DFT results

chalcopyrite-type zinc germanium diphosphide | GGA-PBEsol | energy of formation -0.2 eV/atom; vs lab value: formation enthalpy = -96.7 kJ/mol
Ti3FeAl4 [P4/mmm], on the lattice of Mn3FeAl4 | HSE06 hybrid DFT (remark: doubtful: it relaxed to a cell whose proportions differ from the given one's by over 8%) | computed band gap 0.0 eV
ordered AlSb0.75As0.25 [R-3m], at 3 GPa | AM05 | density of states within about 0.2 eV of the Fermi level 0.390 states/eV per atom
Cd1 Mg2 Sn1 Te4 [P2/m] | HSE06 hybrid DFT | computed band gap 0.0 eV
rock-salt MgSe [Fm-3m], +5.4% shear strain between [110] and [001] | PET-OMAD-S (machine-learned potential) (remark: without LO-TO splitting) | top optical phonon 190 cm-1
PbGeO4 [P21/c] | r2SCAN meta-GGA | energy of formation -1.3 eV/atom
Pb3 Si11 [I-4m2] | SOGGA (remark: doubtful: it includes the strain energy of another functional's geometry) | energy of formation 0.3 eV/atom
B2 Co1 Fe1 [Amm2] | GGA-PBEsol | computed band gap 0.0 eV